Calculated properties

Crystal & Space group & Functional & Magnetic anisotropy energy density [MJ/m³] & MAE [meV per magnetic atom] & Magnetic polarization J (spin only) [T] \\
\hline
K$_2$BaMnV$_2$O$_8$ & P$\bar{3}$m1, No. 164 & r²SCAN + spin-orbit coupling & -0.022 & -0.029 & 0.28 \\